According to transition-state theory on ωB97M-V//r²SCAN+rVV10, the reaction Mo(CO)6 → Mo(CO)5* + CO at a full inhibitor layer of (dimethylamino)trimethylsilane (bound by SiMe3(NMe2) + H* → SiC3H9* + C2H7N; 2.7 per nm²), less one molecule per cell, on a-Al2O3 slab with 7.2 surface OH per nm² (cell footprint 1.11 nm², gas pressure set to 10 Pa) (remark: not checked against measurements; one patch of a glass that a learned potential made; the slab has a lower form; with estimated vibrations) has a log10 of the net rate per site in s⁻¹, ignoring competing reactions (150 °C) of -8.5, a log10 of the net rate per site in s⁻¹, ignoring competing reactions (250 °C) of -7.1 and a log10 of the net rate per site in s⁻¹, ignoring competing reactions (350 °C) of -6.2. According to HSE06-D3(BJ)//r²SCAN+rVV10, the etch step (*Si)SiF3 + HF(g) → *SiH + SiF4(g) (HF breaking the last Si-Si back bond; once the site has reacted with 2 F2) on fluorine-terminated silicon (110) with one Si-F bond per top-layer atom (lateral cell size: 1.25 nm²) (remark: r2SCAN+rVV10 missed its lab check on barriers; a higher saddle may lie on the way; a lower path may exist) has an activation barrier (from the adsorbed state) of 1.91 eV, a transition-state energy (relative to the separated reactants) of 1.73 eV and an overall barrier (largest rise from any state to a later one, desorption included) of 1.91 eV.